First-principles data

We ran scalar-relativistic r2SCAN on a free pair of neutral hydrogen and yttrium atoms (lowest-energy state found, ratio of the interatomic potential to the unscreened nuclear repulsion) (remark: not checked against measurements) and found that its screening function at an interatomic distance of 1.2 Å is 0.00567, its screening function at an interatomic distance of 1.3 Å is 0.00175, its screening function at an interatomic distance of 1.4 Å is -0.00140 and its screening function at an interatomic distance of 1.5 Å is -0.00390.
We ran scalar-relativistic r2SCAN on a free pair of neutral vanadium and strontium atoms (lowest-energy state found, ratio of the interatomic potential to the unscreened nuclear repulsion) (remark: not checked against measurements) and found that its screening function at an interatomic distance of 0.25 Å is 0.182, its screening function at an interatomic distance of 0.3 Å is 0.144, its screening function at an interatomic distance of 0.35 Å is 0.115, its screening function at an interatomic distance of 0.4 Å is 0.0902, its screening function at an interatomic distance of 0.45 Å is 0.0721 and its screening function at an interatomic distance of 0.5 Å is 0.0589.
We ran scalar-relativistic r2SCAN on a free pair of neutral potassium and cobalt atoms (lowest-energy state found, ratio of the interatomic potential to the unscreened nuclear repulsion) (remark: not checked against measurements; r2SCAN's free Co atom has a configuration that isn't the lowest in CCSD(T)) and found that its screening function at an interatomic distance of 2.4 Å is -0.000331.
When a free pair of neutral helium and rhodium atoms (lowest-energy state found, ratio of the interatomic potential to the unscreened nuclear repulsion) is calculated with scalar-relativistic r2SCAN (remark: not checked against measurements), the screening function at an interatomic distance of 2.2 Å is 0.000322, the screening function at an interatomic distance of 2.4 Å is 0.000226, the screening function at an interatomic distance of 2.6 Å is 0.000160 and the screening function at an interatomic distance of 2.8 Å is 0.000111.
When a free pair of neutral lithium and mercury atoms (lowest-energy state found, ratio of the interatomic potential to the unscreened nuclear repulsion) is calculated with scalar-relativistic r2SCAN (remark: not checked against measurements), the screening function at an interatomic distance of 1.5 Å is 0.00262, the screening function at an interatomic distance of 1.6 Å is 0.00197, the screening function at an interatomic distance of 1.8 Å is 0.00110, the screening function at an interatomic distance of 2 Å is 0.000522, the screening function at an interatomic distance of 2.2 Å is 0.000176 and the screening function at an interatomic distance of 2.4 Å is -2.25e-05.
When a free pair of neutral boron and palladium atoms (lowest-energy state found, ratio of the interatomic potential to the unscreened nuclear repulsion) is calculated with scalar-relativistic r2SCAN (remark: not checked against measurements), the screening function at an interatomic distance of 0.9 Å is 0.0138, the screening function at an interatomic distance of 1 Å is 0.00834, the screening function at an interatomic distance of 1.1 Å is 0.00469, the screening function at an interatomic distance of 1.2 Å is 0.00223, the screening function at an interatomic distance of 1.3 Å is 0.000542 and the screening function at an interatomic distance of 1.4 Å is -0.000617.
We ran scalar-relativistic r2SCAN on an isolated pair of neutral In and Ta atoms (lowest electronic state found, the interaction energy over the bare nuclei's repulsion) (remark: not checked against measurements) and found that its screening function at an interatomic distance of 0.9 Å is 0.00745 and its screening function at an interatomic distance of 1 Å is 0.00519.
When a free pair of neutral titanium and hafnium atoms (lowest-energy state found, ratio of the interatomic potential to the unscreened nuclear repulsion) is calculated with scalar-relativistic r2SCAN (remark: not checked against measurements), the screening function at an interatomic distance of 0.7 Å is 0.0190, the screening function at an interatomic distance of 0.8 Å is 0.0126 and the screening function at an interatomic distance of 0.9 Å is 0.00834.
We ran scalar-relativistic r2SCAN on an isolated pair of neutral P and Au atoms (lowest electronic state found, the interaction energy over the bare nuclei's repulsion) (remark: not checked against measurements) and found that its screening function at an interatomic distance of 1.2 Å is 0.00348, its screening function at an interatomic distance of 1.3 Å is 0.00230, its screening function at an interatomic distance of 1.4 Å is 0.00146, its screening function at an interatomic distance of 1.5 Å is 0.000866, its screening function at an interatomic distance of 1.6 Å is 0.000439 and its screening function at an interatomic distance of 1.8 Å is -6.94e-05.
When a free pair of neutral xenon and barium atoms (lowest-energy state found, ratio of the interatomic potential to the unscreened nuclear repulsion) is calculated with scalar-relativistic r2SCAN (remark: not checked against measurements), the screening function at an interatomic distance of 3.75 Å is 1.15e-05, the screening function at an interatomic distance of 4 Å is 8.76e-06 and the screening function at an interatomic distance of 4.4 Å is 5.94e-06.
We ran scalar-relativistic r2SCAN on an isolated pair of neutral K and Hg atoms (lowest electronic state found, the interaction energy over the bare nuclei's repulsion) (remark: not checked against measurements) and found that its screening function at an interatomic distance of 0.7 Å is 0.0224, its screening function at an interatomic distance of 0.8 Å is 0.0154, its screening function at an interatomic distance of 0.9 Å is 0.0108, its screening function at an interatomic distance of 1 Å is 0.00772, its screening function at an interatomic distance of 1.1 Å is 0.00563 and its screening function at an interatomic distance of 1.2 Å is 0.00414.
We ran scalar-relativistic r2SCAN on a free pair of neutral chlorine and tungsten atoms (lowest-energy state found, ratio of the interatomic potential to the unscreened nuclear repulsion) (remark: not checked against measurements; lacks spin-orbit coupling, which matters here) and found that its screening function at an interatomic distance of 1.6 Å is 0.000514, its screening function at an interatomic distance of 1.8 Å is -6.88e-05 and its screening function at an interatomic distance of 2 Å is -0.000375.
When a free pair of neutral strontium and iridium atoms (lowest-energy state found, ratio of the interatomic potential to the unscreened nuclear repulsion) is calculated with scalar-relativistic r2SCAN (remark: not checked against measurements; lacks spin-orbit coupling, which matters here), the screening function at an interatomic distance of 1.8 Å is 4.78e-05, the screening function at an interatomic distance of 2 Å is -7.56e-05 and the screening function at an interatomic distance of 2.2 Å is -0.000144.
We ran scalar-relativistic r2SCAN on an isolated pair of neutral Ne and Pd atoms (lowest electronic state found, the interaction energy over the bare nuclei's repulsion) (remark: not checked against measurements) and found that its screening function at an interatomic distance of 0.2 Å is 0.259, its screening function at an interatomic distance of 0.25 Å is 0.199, its screening function at an interatomic distance of 0.3 Å is 0.156, its screening function at an interatomic distance of 0.35 Å is 0.125, its screening function at an interatomic distance of 0.4 Å is 0.103 and its screening function at an interatomic distance of 0.45 Å is 0.0844.
When an isolated pair of neutral Pd and Lu atoms (lowest electronic state found, the interaction energy over the bare nuclei's repulsion) is calculated with scalar-relativistic r2SCAN (remark: not checked against measurements), the screening function at an interatomic distance of 0.8 Å is 0.0106, the screening function at an interatomic distance of 0.9 Å is 0.00698, the screening function at an interatomic distance of 1 Å is 0.00463, the screening function at an interatomic distance of 1.1 Å is 0.00309, the screening function at an interatomic distance of 1.2 Å is 0.00206 and the screening function at an interatomic distance of 1.3 Å is 0.00136.
We ran scalar-relativistic r2SCAN on a free pair of neutral hydrogen and bismuth atoms (lowest-energy state found, ratio of the interatomic potential to the unscreened nuclear repulsion) (remark: not checked against measurements; lacks spin-orbit coupling, which matters here) and found that its screening function at an interatomic distance of 1.1 Å is 0.00587, its screening function at an interatomic distance of 1.2 Å is 0.00292, its screening function at an interatomic distance of 1.3 Å is 0.000715, its screening function at an interatomic distance of 1.4 Å is -0.000904 and its screening function at an interatomic distance of 1.5 Å is -0.00206.
When an isolated pair of neutral Ti and Pb atoms (lowest electronic state found, the interaction energy over the bare nuclei's repulsion) is calculated with scalar-relativistic r2SCAN (remark: not checked against measurements; r2SCAN's free Ti atom has a configuration that isn't the lowest in CCSD(T); lacks spin-orbit coupling, which matters here), the screening function at an interatomic distance of 1 Å is 0.00735, the screening function at an interatomic distance of 1.1 Å is 0.00540, the screening function at an interatomic distance of 1.2 Å is 0.00397, the screening function at an interatomic distance of 1.3 Å is 0.00291, the screening function at an interatomic distance of 1.4 Å is 0.00211 and the screening function at an interatomic distance of 1.5 Å is 0.00150.
When a free pair of neutral cadmium and thallium atoms (lowest-energy state found, ratio of the interatomic potential to the unscreened nuclear repulsion) is calculated with scalar-relativistic r2SCAN (remark: not checked against measurements; lacks spin-orbit coupling, which matters here), the screening function at an interatomic distance of 2 Å is 0.000168, the screening function at an interatomic distance of 2.2 Å is 6.81e-05, the screening function at an interatomic distance of 2.4 Å is 1.84e-05, the screening function at an interatomic distance of 2.6 Å is -5.7e-06 and the screening function at an interatomic distance of 2.8 Å is -1.61e-05.
We ran scalar-relativistic r2SCAN on a free pair of neutral sulfur and argon atoms (lowest-energy state found, ratio of the interatomic potential to the unscreened nuclear repulsion) (remark: not checked against measurements) and found that its screening function at an interatomic distance of 2.8 Å is 9.84e-05, its screening function at an interatomic distance of 3 Å is 3.83e-05 and its screening function at an interatomic distance of 3.25 Å is 3.99e-06.
We ran scalar-relativistic r2SCAN on a free pair of neutral sulfur and rhodium atoms (lowest-energy state found, ratio of the interatomic potential to the unscreened nuclear repulsion) (remark: not checked against measurements) and found that its screening function at an interatomic distance of 0.25 Å is 0.187, its screening function at an interatomic distance of 0.3 Å is 0.149, its screening function at an interatomic distance of 0.35 Å is 0.121, its screening function at an interatomic distance of 0.4 Å is 0.0967, its screening function at an interatomic distance of 0.45 Å is 0.0777 and its screening function at an interatomic distance of 0.5 Å is 0.0633.
We ran scalar-relativistic r2SCAN on a free pair of neutral tungsten and gold atoms (lowest-energy state found, ratio of the interatomic potential to the unscreened nuclear repulsion) (remark: not checked against measurements) and found that its screening function at an interatomic distance of 0.45 Å is 0.0411, its screening function at an interatomic distance of 0.5 Å is 0.0320, its screening function at an interatomic distance of 0.6 Å is 0.0195, its screening function at an interatomic distance of 0.7 Å is 0.0125, its screening function at an interatomic distance of 0.8 Å is 0.00824 and its screening function at an interatomic distance of 0.9 Å is 0.00548.
We ran scalar-relativistic r2SCAN on a free pair of neutral scandium and molybdenum atoms (lowest-energy state found, ratio of the interatomic potential to the unscreened nuclear repulsion) (remark: not checked against measurements) and found that its screening function at an interatomic distance of 0.6 Å is 0.0414, its screening function at an interatomic distance of 0.7 Å is 0.0287, its screening function at an interatomic distance of 0.8 Å is 0.0192, its screening function at an interatomic distance of 0.9 Å is 0.0128, its screening function at an interatomic distance of 1 Å is 0.00874 and its screening function at an interatomic distance of 1.1 Å is 0.00594.
We ran scalar-relativistic r2SCAN on a free pair of neutral lithium and titanium atoms (lowest-energy state found, ratio of the interatomic potential to the unscreened nuclear repulsion) (remark: not checked against measurements) and found that its screening function at an interatomic distance of 0.3 Å is 0.217, its screening function at an interatomic distance of 0.35 Å is 0.175, its screening function at an interatomic distance of 0.4 Å is 0.142 and its screening function at an interatomic distance of 0.45 Å is 0.117.
When a free pair of neutral hydrogen and cobalt atoms (lowest-energy state found, ratio of the interatomic potential to the unscreened nuclear repulsion) is calculated with scalar-relativistic r2SCAN (remark: not checked against measurements), the screening function at an interatomic distance of 0.05 Å is 0.694, the screening function at an interatomic distance of 0.07 Å is 0.614, the screening function at an interatomic distance of 0.1 Å is 0.519, the screening function at an interatomic distance of 0.125 Å is 0.458, the screening function at an interatomic distance of 0.15 Å is 0.407 and the screening function at an interatomic distance of 0.2 Å is 0.323.